## Zr2CoGa (010) surface (space group P21/m), 3.7 Å thick film
vdW-DF3-opt2 results
electronic density of states near the Fermi level (within about 0.2 eV): 1.008 states/eV per atom

## L12 FePd3 (space group Pm-3m), (311) surface, 5.8 Å film
DFT-HSE06 results
remark: doubtful: the cells may be in different spin or electronic states, so their differences needn't come from the stated change
electronic density of states near the Fermi level (within about 0.2 eV): 0.378 states/eV per atom
electron spin polarization in an energy window around E_F: -34.20 %
largest atomic spin magnetic moment: 3.886 Bohr magnetons

## IrPt4Ni5 (110) surface (space group P4/mmm), 7.6 Å thick film
DFT-PBEsol results
electronic density of states near the Fermi level (within about 0.2 eV): 1.710 states/eV per atom
electron spin polarization in an energy window around E_F: -27.89 %
largest atomic spin magnetic moment: 0.750 Bohr magnetons

## ScNiAlN (101) surface (space group P4/nmm), 9.4 Å thick film
DFT-PBEsol results
electronic density of states near the Fermi level (within about 0.2 eV): 0.492 states/eV per atom

## SnMoSe3Te (space group Pm), sheet, 1 layer
MVS results
electronic density of states near the Fermi level (within about 0.2 eV): 0.347 states/eV per atom

## CoMoAs2 (10-10) surface (space group P63/mmc), 14.8 Å thick film
DFT-r2SCAN results
electronic density of states near the Fermi level (within about 0.2 eV): 0.614 states/eV per atom

## Ag5Al3 (11-20) surface (space group R3m), 5.8 Å thick film
HISS results
electronic density of states near the Fermi level (within about 0.2 eV): 0.209 states/eV per atom

## Nb4AuSiC2 (11-20) surface (space group P-6m2), 4.8 Å thick film
DFT-PBEsol results
electronic density of states near the Fermi level (within about 0.2 eV): 0.556 states/eV per atom

## CaMgAu2 (11-20) surface (space group R-3m), 4.7 Å thick film
DFT-HSE06 results
electronic density of states near the Fermi level (within about 0.2 eV): 0.374 states/eV per atom

## YScAgCu (space group F-43m), (110) surface, 4.8 Å film
DFT (LDA) results
electronic density of states near the Fermi level (within about 0.2 eV): 1.073 states/eV per atom

## BaRh2Sn (10-10) surface (space group P63/mmc), 3.9 Å thick film
DFT-HSE06 results
electronic density of states near the Fermi level (within about 0.2 eV): 0.565 states/eV per atom

## Pt3AuZn2 (110) surface (space group P4/mmm), 6.0 Å thick film
DFT-HSE06 results
remark: doubtful
electronic density of states near the Fermi level (within about 0.2 eV): 0.281 states/eV per atom

## Ni6SnTe2 (100) surface (space group I4mm), 5.6 Å thick film
r2SCAN+SOC results
electronic density of states near the Fermi level (within about 0.2 eV): 0.817 states/eV per atom

## Pd4Au3Sn2 (space group C2/m)
DFT-PBEsol results
electronic density of states near the Fermi level (within about 0.2 eV): 0.308 states/eV per atom

## V2CS2 (space group P-3m1), sheet, 3 layers
DFT (LDA) results
electronic density of states near the Fermi level (within about 0.2 eV): 0.338 states/eV per atom

## TaAl (100) surface (space group I41/amd), 9.8 Å thick film
r2SCAN+SOC results
electronic density of states near the Fermi level (within about 0.2 eV): 0.667 states/eV per atom